Calculated properties

compound	symmetry	method	remark	energy of formation [eV per atom]
LuGeS	P4/nmm, tetragonal	rMS-RPBEl	-	-1.2
TiMoGe	I4/mmm, tetragonal	r2SCAN+SOC	doubtful: it includes the strain energy of another functional's geometry	-0.5
Sc3Co6Cd2In	C2/m	r2SCAN	-	0.0
InBiSe4	P2/c	MACE-MPA-0 (machine-learned potential)	-	-0.3
Bi4Se2S	R-3m, rhombohedral	LDA	-	-0.3
NaLiPbGeS4	I-4, tetragonal	LDA	-	-0.9
La4Sc2O9	P-3m1	r2SCAN+D3(BJ)-ATM	-	-3.6
AuGaS2	R-3m, rhombohedral	PBEsol	-	-0.4
Tl4H4TeSe3	P1	r2SCAN+D3(BJ)	-	-0.1
Hf2VIrO8	Cmm2, orthorhombic	r2SCAN	-	-2.7
In2Al5As6Sb	R3m	r2SCAN	-	-0.5
Zr2InN	R-3m, rhombohedral	LDA	-	-1.3
Al4Pt2GaGe	P-6m2, hexagonal	r2SCAN-L	doubtful: it includes the strain energy of another functional's geometry	-0.3
ordered MgSiP0.5Sb1.5	C2, monoclinic	r2SCAN	-	-0.2
Mn2FeCo3Si6	C2/m, monoclinic	HSE06	-	0.0
Ti2SnN	R-3m	HSE06	-	-1.1
SrPbSb2O4Cl2	Amm2, orthorhombic	HSE06	-	-1.7
ordered CaZnSi0.5Ge0.5	P-6m2, hexagonal	HSE06	-	-0.5
B5PAs2Sb2	Imm2, orthorhombic	PBEsol+D3(BJ)	doubtful: it includes the strain energy of another functional's geometry	0.1
PtCu2Al	F-43m	PET-OMat-S (machine-learned potential)	-	-0.5
Ti4NbCo3	P4/mmm, tetragonal	PET-OMat-S (machine-learned potential)	-	-0.3
B4P2AsSb	Amm2, orthorhombic	r2SCAN	-	-0.1
Mg3ZnSTe3	R3m	r2SCAN+D3(BJ)-ATM	-	-1.0
RuIr4	R-3m, rhombohedral	HSE06	-	0.0